DFT results

r2SCAN meta-GGA run on a Si dangling bond (backed by three Si) near the interface of HfO2 on Si(001), 0.7 Å into the Si from interface 2, the lower (001) face of Si against HfO2, total charge 0, reaction: Si• + H2S → Si-SH + H (remark: one path at one site in one model; a route with other bond changes is lower; the released atom ends up bonded, not free; not checked against measurements) finished: relative energy of the transition state (zero: separated neutral dangling bond and H2S gas molecule) = 0.40 eV